DFT results

r2SCAN+rVV10 run on Si0.5Ge0.5(100) with OH on each dimer's Si and H on its Ge, on alternate sides of the row, with adsorbed PH3, intact molecule, surface coverage 0.82 nm^-2 (remark: not checked against measurements; one random arrangement of the alloy) finished: adsorption energy (negative if bound) = -0.33 eV